First-principles data

Hf3Ti2S4Se6, neutral S vacancy (site 2 of 4) in a sheet, 30-atom cell / r2SCAN / thickness between the outermost atoms: 3.473 Å / mean outward NN displacement Δr around the defect: 0.362 Å / max. displacement of host atoms: 0.390 Å
ordered HfPtS<sub>1.5</sub>Se<sub>2.5</sub>, neutral Se monovacancy (site 2 of 3) in a sheet, 36-atom supercell / HSE06 / thickness between the outermost atoms: 3.565 Å / mean outward NN displacement Δr around the defect: 0.254 Å / max. displacement of host atoms: 0.688 Å
rhombohedral HfTeHI [R3m], 2D sheet, 1-layer-thick film / r2SCAN+D3(BJ) / thickness between the outermost atoms: 3.992 Å / a-axis lattice constant: 3.748 Å
ordered In<sub>0.5</sub>Ga<sub>0.5</sub>Te, neutral In on the Ga site in a sheet, 36-atom supercell / r2SCAN / thickness between the outermost atoms: 5.432 Å / mean outward NN displacement Δr around the defect: 0.150 Å / max. displacement of host atoms: 0.164 Å
HgGaTeI, neutral Hg-on-I antisite in a sheet, 36-atom cell / r2SCAN / thickness between the outermost atoms: 5.602 Å / mean outward NN displacement Δr around the defect: 0.240 Å / max. displacement of host atoms: 0.263 Å
SiAs<sub>2</sub> (silicon diarsenide), neutral As monovacancy (site 3 of 4) in a sheet, 48-atom supercell / HSE06 / thickness between the outermost atoms: 5.886 Å / mean outward NN displacement Δr around the defect: -0.385 Å / max. displacement of host atoms: 0.588 Å
MnAsSe<sub>4</sub>, neutral Se on the As site in a sheet, 36-atom supercell / r2SCAN / thickness between the outermost atoms: 2.970 Å / mean outward NN displacement Δr around the defect: 0.033 Å / max. displacement of host atoms: 0.040 Å
rhombohedral ZrSHBr [R3m], 2D sheet, layer count 2 / r2SCAN+D3(BJ) / thickness between the outermost atoms: 10.22 Å / average layer-to-layer distance: 6.693 Å
IrNi<sub>3</sub>Se<sub>8</sub>, neutral Ir on the Ni site in a sheet, 36-atom supercell / r2SCAN / thickness between the outermost atoms: 2.688 Å / mean outward NN displacement Δr around the defect: 0.092 Å / max. displacement of host atoms: 0.115 Å
Rb<sub>3</sub>HCl<sub>2</sub>, (11-20) surface slab, approximately 9 Å thick, {110} in cubic notation, with thallium replacing the outermost rubidium / PBEsol / thickness between the outermost atoms: 6.694 Å / nearest-neighbour distance from a substitution site to the rest of the slab: 2.941 Å
NbMoS<sub>4</sub>, substitutional Al impurity at the Mo site in a sheet, in-plane strain ε<sub>xx</sub> = ε<sub>yy</sub> = +4%, 25% Al / PBEsol / thickness between the outermost atoms: 3.064 Å / doped-site bond distance d<sub>avg</sub>, averaged over the 6 nearest neighbours: 2.516 Å / per-atom area change ΔA/A<sub>0</sub>: 0.000 %
Cu<sub>2</sub>TeCl<sub>6</sub>, neutral Te monovacancy in a sheet, 36-atom supercell / r2SCAN / thickness between the outermost atoms: 3.285 Å / mean outward NN displacement Δr around the defect: 0.069 Å / max. displacement of host atoms: 0.865 Å